ordered Cd₀.₈Zn₀.₂S [I-4m2], -1.6% (001) biaxial strain
functional: Stillinger-Weber (force field)
energy relative to the unstrained cell: 4.814 meV/atom
mean in-plane stress, positive in tension: -2.071 GPa